Computed values

RhMgTeO₆ in P3̄1c / r²SCAN / mean Bader basin volume V_Bader of Mg: 5.0 Å^3 / mean Bader basin volume V_Bader of Rh: 10.8 Å^3 / mean Bader basin volume V_Bader of Te: 8.7 Å^3 / mean Bader basin volume V_Bader of O: 12.7 Å^3
Pu₂AcCs₂O₇ in I4/mmm / r2SCAN+U / mean Bader basin volume V_Bader of Cs: 34.8 Å^3 / mean Bader basin volume V_Bader of Ac: 21.7 Å^3 / mean Bader basin volume V_Bader of Pu: 15.6 Å^3 / mean Bader basin volume V_Bader of O: 15.1 Å^3
InPtRh in P6₃/mmc / r²SCAN / mean Bader basin volume V_Bader of Rh: 16.4 Å^3 / mean Bader basin volume V_Bader of Pt: 18.5 Å^3 / mean Bader basin volume V_Bader of In: 13.9 Å^3
Ga₂Pd₂La₃ in Pbcm / r²SCAN / mean Bader basin volume V_Bader of La: 24.4 Å^3 / mean Bader basin volume V_Bader of Pd: 23.8 Å^3 / mean Bader basin volume V_Bader of Ga: 24.1 Å^3
Ba₃O in Cmme / r2SCAN+rVV10 / mean Bader basin volume V_Bader of Ba: 65.4 Å^3 / mean Bader basin volume V_Bader of O: 19.3 Å^3
BiGa₂In₆ in C2/m / r²SCAN / mean Bader basin volume V_Bader of In: 26.2 Å^3 / mean Bader basin volume V_Bader of Ga: 21.6 Å^3 / mean Bader basin volume V_Bader of Bi: 32.6 Å^3
Nb6W2Mo in C2/m / r²SCAN / mean Bader basin volume V_Bader of Nb: 16.2 Å^3 / mean Bader basin volume V_Bader of W: 19.9 Å^3 / mean Bader basin volume V_Bader of Mo: 17.3 Å^3
CoMn₃Ta₂ in R3̄m / r²SCAN / mean Bader basin volume V_Bader of Ta: 15.7 Å^3 / mean Bader basin volume V_Bader of Mn: 12.5 Å^3 / mean Bader basin volume V_Bader of Co: 13.5 Å^3
Ba3La3Cu6O14 in Fmm2 / r²SCAN / mean Bader basin volume V_Bader of Ba: 22.1 Å^3 / mean Bader basin volume V_Bader of La: 17.6 Å^3 / mean Bader basin volume V_Bader of Cu: 10.7 Å^3 / mean Bader basin volume V_Bader of O: 12.2 Å^3
Rh₂Ru in I4/mmm / r²SCAN / mean Bader basin volume V_Bader of Ru: 13.2 Å^3 / mean Bader basin volume V_Bader of Rh: 13.9 Å^3
Sn₂CaBa in Cmcm / r²SCAN / mean Bader basin volume V_Bader of Ba: 30.3 Å^3 / mean Bader basin volume V_Bader of Ca: 17.2 Å^3 / mean Bader basin volume V_Bader of Sn: 44.8 Å^3
C₉H₁₂N₂O in P2₁ / r2SCAN+rVV10 / mean Bader basin volume V_Bader of C: 9.6 Å^3 / mean Bader basin volume V_Bader of H: 5.5 Å^3 / mean Bader basin volume V_Bader of O: 16.5 Å^3 / mean Bader basin volume V_Bader of N: 14.5 Å^3
V3MoO6 in R3 / r2SCAN+U / mean Bader basin volume V_Bader of V: 7.9 Å^3 / mean Bader basin volume V_Bader of Mo: 12.0 Å^3 / mean Bader basin volume V_Bader of O: 11.7 Å^3
CaFe4(PO4)4 in P-1 / r2SCAN+U / mean Bader basin volume V_Bader of Ca: 12.4 Å^3 / mean Bader basin volume V_Bader of Fe: 10.6 Å^3 / mean Bader basin volume V_Bader of P: 2.8 Å^3 / mean Bader basin volume V_Bader of O: 16.7 Å^3
Ga₂Ti₂Hf in P4/mbm / r²SCAN / mean Bader basin volume V_Bader of Hf: 19.6 Å^3 / mean Bader basin volume V_Bader of Ti: 12.4 Å^3 / mean Bader basin volume V_Bader of Ga: 20.9 Å^3
GaCu₅La₁₂ in Immm / r²SCAN / mean Bader basin volume V_Bader of La: 30.1 Å^3 / mean Bader basin volume V_Bader of Cu: 25.7 Å^3 / mean Bader basin volume V_Bader of Ga: 37.9 Å^3
C₁₀H₁₄O₄ in C2 / r2SCAN+rVV10 / mean Bader basin volume V_Bader of C: 7.2 Å^3 / mean Bader basin volume V_Bader of H: 6.3 Å^3 / mean Bader basin volume V_Bader of O: 13.8 Å^3
AlLaTeO₆ in P3̄1c / r²SCAN / mean Bader basin volume V_Bader of La: 19.1 Å^3 / mean Bader basin volume V_Bader of Al: 3.2 Å^3 / mean Bader basin volume V_Bader of Te: 8.4 Å^3 / mean Bader basin volume V_Bader of O: 14.3 Å^3
PtCo₂Y₅ in I4/mcm / r²SCAN / mean Bader basin volume V_Bader of Y: 18.5 Å^3 / mean Bader basin volume V_Bader of Co: 26.0 Å^3 / mean Bader basin volume V_Bader of Pt: 41.4 Å^3
NbHf₃Sc₄N₈ in R3̄m / r²SCAN / mean Bader basin volume V_Bader of Sc: 8.8 Å^3 / mean Bader basin volume V_Bader of Hf: 10.7 Å^3 / mean Bader basin volume V_Bader of Nb: 11.8 Å^3 / mean Bader basin volume V_Bader of N: 12.8 Å^3
LaKFr₂F₆ in Fm3̄m / r²SCAN / mean Bader basin volume V_Bader of Fr: 42.4 Å^3 / mean Bader basin volume V_Bader of K: 18.4 Å^3 / mean Bader basin volume V_Bader of La: 18.4 Å^3 / mean Bader basin volume V_Bader of F: 18.5 Å^3
SnInPt₄Ba₂ in P3̄m1 / r²SCAN / mean Bader basin volume V_Bader of Ba: 28.2 Å^3 / mean Bader basin volume V_Bader of Pt: 26.6 Å^3 / mean Bader basin volume V_Bader of In: 21.5 Å^3 / mean Bader basin volume V_Bader of Sn: 23.2 Å^3
V₃TiLi₂O₈ in R3̄m / r2SCAN+U / mean Bader basin volume V_Bader of Li: 3.1 Å^3 / mean Bader basin volume V_Bader of Ti: 6.8 Å^3 / mean Bader basin volume V_Bader of V: 7.4 Å^3 / mean Bader basin volume V_Bader of O: 13.5 Å^3
GaNiSr in C2/m / r²SCAN / mean Bader basin volume V_Bader of Sr: 20.2 Å^3 / mean Bader basin volume V_Bader of Ni: 20.6 Å^3 / mean Bader basin volume V_Bader of Ga: 24.1 Å^3